DFT results

Within PET-OMat-S (machine-learned potential), a neutral Ge vacancy (V_Ge) (site 4 of 6) in trigonal SnSi5Ge6 in P3m1, no. 156 (36-atom cell, from the pure elements) is found to have a defect formation energy of 2.8 eV.
Measurements on HfTiO4 (orthorhombic, Pbcn) find an optical gap of 3.42 eV (film, annealed, indirect allowed transition, XPS Hf:Ti 0.38:0.62, optical absorption). a (100)-oriented tetragonal HfTiO4 surface in I-4m2, no. 119 (3.9 Å film) was studied in LDA+U, where its theoretical bandgap energy equals 3.9 eV.
Within GGA-PBEsol, InGa3P4 in R3m is found to have an a of 3.920 Å and a cell length c of 38.53 Å.
Within GGA-PBEsol, a (110)-oriented zinc blende AlAs surface in F-43m, no. 216 (14.1 Å film) is found to have an average nearest-neighbor distance of 2.447 Å, an extent of the slab's atomic coordinates along the surface normal of 12.52 Å and a smallest interatomic separation of 2.427 Å.
A neutral O vacancy (V_O) in rock salt MgO (32-atom cell) was studied in r2SCAN+rVV10, where its average outward relaxation of the first-neighbor shell around the defect equals 0.011 Å and its maximum host-atom displacement equals 0.011 Å.
a (001)-oriented orthorhombic CdCl2 surface in Pnnm, no. 58 (3.9 Å film) was studied in r²SCAN, where its average nearest-neighbor distance equals 2.525 Å, its extent of the slab's atomic coordinates along the surface normal equals 2.519 Å and its smallest interatomic separation equals 2.525 Å.
A slab cut parallel to the (100) plane of RbGaF4 (about 7 Å thick (on the ordered crystal's own axes)) was studied in DFT-LDA (remark: doubtful), where its CBM depth below vacuum equals 3.5 eV.
A neutral N vacancy in ZrNI in R-3m (24-atom cell, from the pure elements) was studied in DFT-LDA, where its defect formation energy equals 3.9 eV.